r²SCAN on r²SCAN+rVV10 geometries predicts that a surface Ta atom (bonded to 10 Ta, and to B and Cl of the adsorbate; 0.1 Å above the adsorbate-free surface's top heavy atom; one of 2 alike) beside the adsorbed product of the step BCl3 → BCl2* + Cl* on clean (110) surface of tantalum (areal coverage of 0.81 per square nanometer) (remark: the product may have lower forms) has a ground-state Bader charge of Ta of 0.19 e and a final-state partial charge on Ta from Bader analysis, including the charge of the core hole of -0.51 e.
r²SCAN on r²SCAN+rVV10 geometries gives a surface Ta atom (bonded to 5 N, and to I of the adsorbate; 0.6 Å below the adsorbate-free surface's top heavy atom; one of 2 alike) beside intact adsorbed SiH2I2 on distorted, bare (100) slab of cubic TaN (areal coverage of 0.65 per square nanometer) (remark: the thin slab distorts; the surface is metastable, as it has a lower form; at best metastable, as a reacted form is lower) a ground-state Bader charge of Ta of 1.71 e, a final-state partial charge on Ta from Bader analysis, including the charge of the core hole of 1.19 e and a full span of initial-state Ta 4f7/2 XPS shifts within the set of like atoms (highest − lowest) of 0.10 eV.